First-principles data

Task: estimate the DFT (LDA) result for NbTiBa2S6 in P-3m1 (remark: doubtful: it includes the strain energy of another functional's geometry).
Answer: formation enthalpy -1.8 eV/atom